{"compound": "Cu₄PdTa", "space_group": "F-43m, cubic", "method": "PET-OMat-S (machine-learned potential)", "isotropic aggregate VP [km s⁻¹]": 4.902, "aggregate shear-wave velocity VS [km s⁻¹]": 2.609, "Debye temperature from elastic wave velocities [K]": 368.2}